surface-fluorinated monoclinic ZrO₂(1̄11) (F coverage: 18.0 atoms/nm²), top Zr atom (originally bonded to 6 F; already out on the surface, 6.4 Å from its lattice site) carrying 2 I (the surface has 2 F fewer), in a rebuilt form of the surface, 1.33 nm² cell; r2SCAN+rVV10 (remark: a state may be metastable; the surface has many rebuilt forms, and lower ones may exist; the surface is metastable, as it has a lower form); atoms-in-molecules (AIM) Bader charge of Zr: 2.49 e; overall QTAIM (Bader) charge of the ligands: -1.03 e; outward relaxation of the Zr atom: 0.01 angstrom; bond length from the Zr atom to its nearest bonded surface atom: 2.19 angstrom; remaining back-bond count of the Zr atom to the surface: 3